Simulation summary

Within r²SCAN, tetragonal Sc2MnIr5B2 (P4/mbm, No. 127) is found to have a mean Sc Bader volume of 9.4 Å3, a mean Mn Bader volume of 9.8 Å3, a mean Ir Bader volume of 18.5 Å3 and a mean B Bader volume of 6.5 Å3.
Within HSE, Rb2ReBr2Cl4 (I4/mmm) is found to have a calculated E_gap of 2.91 eV.
monoclinic Li4PbPdO6 (C2, No. 5) was studied in r²SCAN, where its stiffness matrix element C44 equals 35.5 GPa, its stiffness matrix element C55 equals 40.3 GPa, its stiffness matrix element C66 equals 52.0 GPa, its stiffness matrix element C15 equals 8.8 GPa, its stiffness matrix element C25 equals -25.2 GPa and its stiffness matrix element C35 equals -8.5 GPa.
monoclinic SrFe4Am3O12 (Pm, No. 6) was studied in HSE, where its size of the largest magnetic moment inside any americium atomic sphere equals 5.38 μB and its size of the largest magnetic moment inside any iron atomic sphere equals 3.96 μB.